Calculated properties

crystal; symmetry; case; method; remark; result
Na2HgF4; C2/m; (010) surface, 8.5 Å film; HSE; -; IP 7.35 eV
Pd5AgP; P4/mmm, #123; -; HSE; -; density of states N(E) averaged over approximately E_F ± 0.4 eV 0.317 states/eV per atom
CsInVCl6 (11-20); P312, #149; 13.0 Å slab; LDA; "not the ground state; doubtful: it includes the strain energy of another functional's geometry"; surface energy γ 0.34 J m⁻²
InGaAl2N4; I-4, #82; Hg(Al) center (site 1 of 2), 1 out of 8; r²SCAN; -; "a 4.587 angstrom; length of lattice vector c 9.263 angstrom; ⟨d⟩ from the doped site to its 4 NNs 2.221 angstrom; relative change in volume per atom 3.248 %"
ScNiAl2; Cmcm; -; HSE; -; calculated bandgap 0.00 eV
CdHgSSe (100); Pmn21, #31; 6.3 Å slab; HSE; -; IP 6.34 eV
In3Ga2P2Sb3; C2, #5; neutral Va(P) center, relative to the pure elements, supercell of 30 atoms; PET-MAD-S 1.6 (machine-learned potential); -; energy of formation 2.50 eV
ilmenite-type zinc metagermanate; -; Au(Ge) center, 1 out of 8; GGA-PBEsol; -; "net magnetic moment of the simulation cell (spin only) 1 μB; largest local spin magnetic moment μ_spin 0.345 μB"
diamond cubic Si; Fd-3m; Cl substituting for Si, 1 in 32; GGA-PBEsol; -; calculated E_gap (HOMO-LUMO) 0.000 eV
V2OH2F2; C2/c, #15; -; r²SCAN; -; incompressibility 79 GPa
Sc2RuPd; P4/mmm; Nb substituting for Sc, 1 in 16; GGA-PBEsol; -; density of states N(E) averaged over approximately E_F ± 0.4 eV 0.447 states/eV per atom
Cd2Hg3STe4; Cm, #8; -; r²SCAN; -; ΔE_f -0.35 eV/atom
YSc4Pd5 (110); P4/mmm, #123; 9.4 Å slab; HSE; -; work function Φ 3.39 eV
TaRh2Zn; I4/mmm; -; PET-MAD-S 1.6 (machine-learned potential); -; "elastic tensor component C44 135.1 GPa; ν_VRH 0.278; longitudinal sound speed in the polycrystalline material 5.610 km s⁻¹; polycrystalline shear wave velocity 3.111 km s⁻¹; θ_D from elastic constants 421.3 K"
CrAl; Pnma; (010) surface, 4.1 Å film; PBEsol+SOC; -; surface energy γ 2.09 J m⁻²
gallium tantalate (100); Pna21, #33; 8.4 Å slab; HSE12; -; IP 8.59 eV
KRhSe2 (11-20); P-3m1, #164; 9.6 Å slab; TASK; -; calculated direct band gap 0.673 eV
Ag3Al5; P2/m, #10; -; GGA-PBEsol; -; density of states N(E) averaged over approximately E_F ± 0.4 eV 0.303 states/eV per atom
TaNbWAl9; Fmm2, #42; Zn(Al) center (next to 8 Al, 2 Nb, 1 Ta and 1 W), 1 out of 27; r2SCAN+SOC; -; density of states N(E) averaged over approximately E_F ± 0.4 eV 0.244 states/eV per atom
SrCaNiZn; R3m, #160; -; MACE-MPA-0 (machine-learned potential); -; "G_VRH 12.45 GPa; polycrystalline Young's modulus (Hill) 32.19 GPa; elastic tensor component C11 52.04 GPa; elastic tensor component C12 22.81 GPa; elastic tensor component C13 13.64 GPa; elastic tensor component C33 35.41 GPa"
Au2AgAl; P4/mmm, #123; -; PET-OMat-S (machine-learned potential); without LO-TO splitting; highest Γ-point phonon frequency 231 1/cm
BeAl2SiN4; I-42m, #121; Pb(Al) center, 1 out of 16; r²SCAN; -; "a 4.253 angstrom; length of lattice vector c 8.519 angstrom; ⟨d⟩ from the doped site to its 4 NNs 2.193 angstrom; relative change in volume per atom 2.413 %"
IrAgBi2O8; P2/m, #10; neutral Va(O) center (site 2 of 3), relative to the pure elements, supercell of 24 atoms; GGA-PBEsol; -; energy of formation 1.53 eV
Ti3TaW4 (010); Cmm2, #35; 9.0 Å slab; HSE; doubtful: it includes the strain energy of another functional's geometry; surface energy γ 2.82 J m⁻²